Formula  Method  Remark  Conduction band minimum (CBM) composition, In part [%]  Conduction band minimum (CBM) composition, O part [%]
amorphous In2O3  DFT-HSE06  a learned potential made the glass  47  53